DFT results

[PBEsol] ZrAl3 (space group I4/mmm, tetragonal), randomly distributed Zr vacancies, D0_23 structure, 12.0 defects per 100 lattice sites, i.e. 48% of the Zr sublattice (remark: a cell changed shape, which a film might not allow): ρ_calc = 3.30 g cm⁻³, ΔV/V_0 vs. the defect-free crystal with equal site count (uncertainty ≥ 0.5 percentage points) = -5.2 %
[PBEsol] Al (space group Fm-3m, cubic), Si randomly substituted for Al, 5.8 defects per 100 lattice sites: ρ_calc = 2.80 g cm⁻³, ΔV/V_0 vs. the defect-free crystal with equal site count (uncertainty ≥ 0.5 percentage points) = -1.0 %
[r2SCAN+rVV10] polar o-Hf0.5Zr0.5O2 with 18.8% of the cations replaced by La and 4.69% of the O sites left vacant as compensation, relaxed lattice parameters and positions (zero stress), one Hf13Zr13La6O61 SQS, no configurational averaging (remark: the polar phase is strongly distorted): mass density ρ = 7.794 g cm⁻³, effective polar phonon frequency ω_eff = 270 1/cm
[r2SCAN+rVV10] Mg-Hf co-doped wurtzite AlN with 16.7% Mg and 16.7% Hf on the cation sites, (0001) film, ε_xx = ε_yy = -2%, single SQS cell (Al32Mg8Hf8N48): mass density ρ = 4.891 g cm⁻³, effective polar optical phonon frequency in the plane normal to c = 628 1/cm, effective polar phonon frequency along c = 540 1/cm
[rev-vdW-DF2] solid Zr(C6H8B)(C7H7) (C6H8B has SMILES CB1C=C[CH-]C=C1, C7H7 has SMILES C1=CC=C[CH-]C=C1), crystalline molecular solid, Pbca phase, Z = 8 per primitive cell: ρ_calc = 1.656 g cm⁻³, shortest lattice parameter = 8.116 angstrom, second-largest lattice constant = 12.345 angstrom, largest of the lattice parameters a, b and c = 21.888 angstrom
[r2SCAN+rVV10] wurtzite AlN with Hf on 2.08% of the cation sites and C on 2.08% of the anion sites, stress-free, one quasi-random Al47HfCN47 cell: mass density ρ = 3.495 g cm⁻³, effective polar optical phonon frequency in the plane normal to c = 674 1/cm, effective polar phonon frequency along c = 579 1/cm
[r2SCAN+rVV10] Mg-Mo co-doped wurtzite GaN with 12.5% Mg and 4.17% Mo on the cation sites, relaxed lattice parameters and positions (zero stress), one Ga40Mg6Mo2N48 SQS, no configurational averaging: mass density ρ = 5.662 g cm⁻³, effective polar optical phonon frequency in the plane normal to c = 517 1/cm, effective polar phonon frequency along c = 478 1/cm
[r2SCAN+rVV10] Ti-alloyed polar Pca2₁ ZrO2 with Ti on 25% of cation sites, relaxed lattice parameters and positions (zero stress), one Zr24Ti8O64 SQS, no configurational averaging: mass density ρ = 5.607 g cm⁻³, effective polar phonon frequency ω_eff = 262 1/cm
[r2SCAN+rVV10] P42/nmc HfO2 containing 3.12 cation% La, 3.12 cation% Gd and compensating vacancies on 1.56% of O sites, relaxed lattice parameters and positions (zero stress), one Hf30LaGdO63 SQS, no configurational averaging (remark: the tetragonal cell is distorted, and is tetragonal only on average): mass density ρ = 10.300 g cm⁻³, effective polar phonon frequency ω_eff = 250 1/cm
[rev-vdW-DF2] Ru(acac)3 in the solid state, molecular solid, space group P21/c, 4 f.u. per primitive cell, ordered approximation to the disordered crystal: ρ_calc = 1.647 g cm⁻³, unique-axis cell parameter = 7.417 angstrom
[r2SCAN+rVV10] wurtzite GaN with charge-compensating vacancies on 4.17% of cation sites and 4.17% of N sites, σ = 0, Ga46N46 supercell: mass density ρ = 5.826 g cm⁻³, effective polar optical phonon frequency in the plane normal to c = 544 1/cm, effective polar phonon frequency along c = 465 1/cm
[r2SCAN+rVV10] tetragonal (P42/nmc) ZrO2:Y with Y at a cation-site fraction of 12.5% and compensating V_O at an O-site fraction of 3.12%, +2% biaxial strain relative to the polar phase's (001) plane, lowest-energy orientation for this phase, one Zr28Y4O62 SQS cell (remark: the tetragonal cell is distorted, and is tetragonal only on average): mass density ρ = 5.687 g cm⁻³, effective polar phonon frequency ω_eff = 251 1/cm
[r2SCAN+rVV10] polar Pca2₁ phase of Hf0.5Zr0.5O2 with 12.5 cat.% Al and 12.5 cat.% Nb, relaxed lattice parameters and positions (zero stress), one Hf12Zr12Al4Nb4O64 SQS, no configurational averaging: mass density ρ = 7.466 g cm⁻³, effective polar phonon frequency ω_eff = 293 1/cm
[rev-vdW-DF2] solid Fe(C5Me5)2, molecular crystal, space group Cmce, 2 formula units per primitive cell: ρ_calc = 1.282 g cm⁻³, shortest lattice parameter = 9.892 angstrom, second-largest lattice constant = 11.367 angstrom, largest of the lattice parameters a, b and c = 15.032 angstrom, lowest optical phonon frequency at q = 0 = 5 1/cm
[PBEsol] TiSi2 (space group Fddd, orthorhombic), random distribution of interstitial carbon, 6.2 defects per 100 lattice sites (remark: a cell changed shape, which a film might not allow): ρ_calc = 4.20 g cm⁻³, ΔV/V_0 vs. the defect-free crystal with equal site count (uncertainty ≥ 0.5 percentage points) = 1.7 %
[r2SCAN+rVV10] wurtzite AlN doped with 8.33% Gd on the cation sites, relaxed lattice parameters and positions (zero stress), one Al44Gd4N48 SQS, no configurational averaging: mass density ρ = 3.933 g cm⁻³, effective polar optical phonon frequency in the plane normal to c = 632 1/cm, effective polar phonon frequency along c = 567 1/cm